Simulation summary

With DFT-r2SCAN, we obtain for WSiO5 in No. 9 a modulus of rigidity of 47 GPa and a Young's modulus E of 114 GPa.
Calculations on PbCuAs in No. 187 with DFT-r2SCAN yield a modulus of rigidity of 29 GPa and a Young's modulus E of 76 GPa.
With DFT-r2SCAN, we obtain for HfZr2N in C2221 a modulus of rigidity of 72 GPa and a Young's modulus E of 186 GPa.
With r²SCAN+rVV10, we obtain for Ra2IrO5 in Pnma a modulus of rigidity of 49 GPa and a Young's modulus E of 124 GPa.
Calculations on SnLa3C in No. 221 with DFT-r2SCAN yield a modulus of rigidity of 44 GPa and a Young's modulus E of 107 GPa.
Calculations on Ga2Sr3O6 in No. 139 with r²SCAN+rVV10 yield a modulus of rigidity of 63 GPa and a Young's modulus E of 163 GPa.
With DFT-r2SCAN, we obtain for CuNa3O2 in No. 136 a modulus of rigidity of 17 GPa and a Young's modulus E of 46 GPa.
Calculations on Mg2CaN2 in No. 164 with r²SCAN+rVV10 yield a modulus of rigidity of 84 GPa and a Young's modulus E of 202 GPa.